First-principles data

At the GGA-PBEsol level, a cluster of 3 Sb atoms on the bare RuAl(110) surface (lowest-energy isomer identified, without surface reaction) (remark: the same calculation in r2SCAN+rVV10 missed its lab check) shows an energy gain per atom on clustering of isolated adatoms (positive if clustering is favourable) of 0.02 eV, a binding energy of one atom to the rest of the adsorbed cluster, relative to an isolated adatom (positive if bound) of -0.04 eV and an average binding energy per atom of the supported cluster, free-atom reference (positive = bound) of 4.62 eV.
At the transition-state theory on r2SCAN+rVV10 with PBEsol's prefactor level, the Cu monomer at an A step (square microfacet) on Pd(111) (remark: this method missed its lab check on barriers; the slab's magnetism may be an artefact) shows a terrace diffusion hop rate per path at 25 °C of 1.5e+10 s⁻¹ and a terrace diffusion hop rate per path at 100 °C of 4.2e+10 s⁻¹.